Benchmark for UPt2Sn (P63/mmc)

Band gap: calculated: r2SCAN+SOC 0.00 eV; BEEF-vdW 0.00 eV; r²SCAN 0.00 eV; LDA 0.00 eV; GGA-PBE 0.00 eV; OFR2 0.00 eV; HSE 0.00 eV; GGA-PBEsol 0.00 eV; WC 0.00 eV | measured: 0 eV (ZrPt2Al type, a metal, no gap)